{"formula": "PdAu2Sn4", "sg": "R-3m", "xc": "MVS", "calculated bandgap energy [eV]": 0.00}
{"formula": "LaAu3Cu2", "sg": "P6/mmm", "xc": "r2SCAN+rVV10", "V/N [A^3/atom]": 18.6}
{"formula": "sodium barium phosphide Na4BaP2", "sg": "R-3m, rhombohedral", "case": "lattice parameters set to Na4RaP2 values", "xc": "r2SCAN", "softest optical mode frequency at q = 0 (negative if unstable) [1/cm]": 60.66}
{"formula": "intermetallic LuRhPt", "sg": "Imma, orthorhombic", "xc": "r2SCAN+SOC", "ΔH_f [eV/atom]": -0.98}
{"formula": "K2N2Cl", "sg": "C2/m", "xc": "HSE12s", "calculated bandgap energy [eV]": 0.00}
{"formula": "FrLiHgTeSe", "sg": "C2221", "xc": "r2SCAN+D3(BJ)", "calculated bandgap energy [eV]": 1.12}
{"formula": "niobium gold gallium carbide Nb4AuGaC2", "sg": "P-6m2, hexagonal", "xc": "LDA", "remark": "doubtful: it includes the strain energy of another functional's geometry", "ΔH_f [eV/atom]": -0.53}
{"formula": "Ni4GeSi", "sg": "P4mm, tetragonal", "xc": "LDA", "calculated bandgap energy [eV]": 0.00}
{"formula": "tantalum arsenide Ta3As5", "sg": "Cmcm, orthorhombic", "xc": "rev-vdW-DF2", "calculated bandgap energy [eV]": 0.00}
{"formula": "CdAuCuSiTe4", "sg": "I-4, tetragonal", "xc": "PET-OMAD-S (machine-learned potential)", "V/N [A^3/atom]": 28.8}
{"formula": "intermetallic Ti6HfNb2In3", "sg": "Cmmm, orthorhombic", "xc": "TM", "ΔH_f [eV/atom]": -0.16}
{"formula": "intermetallic TaNb6Pd", "sg": "I4/mmm, tetragonal", "xc": "HSE06", "elastic stiffness constant C33 [GPa]": 274.9, "elastic stiffness constant C44 [GPa]": 51.67, "Poisson's ratio (Hill)": 0.357, "v_L (polycrystal) [km s⁻¹]": 5.204, "isotropic aggregate V_S [km s⁻¹]": 2.456, "Debye temperature Θ_D from the average sound velocity [K]": 317.2}